Calculated properties

orthorhombic RuN2 (Pnnm) by LDA -> V/N 8.6 Å³ per atom
orthorhombic Co2Cu2NiAg (Amm2), m/n superlattice, m = 1, n = 1 by PET-OMat-S (machine-learned potential) -> K0 149 GPa